[r²SCAN] hexagonal TaN (tantalum nitride) [P6̄m2], structure type WC, [21̄1̄0] tensile test with a constant 2 GPa equal triaxial tensile prestress, otherwise relaxed, stress and strain zeroed after prestressing: shortest Ta–N bond length at peak stress among bonds present in the unstrained crystal = 2.15 Å, maximum Ta–N bond length at peak stress (bonds as defined in the unstrained crystal) = 2.43 Å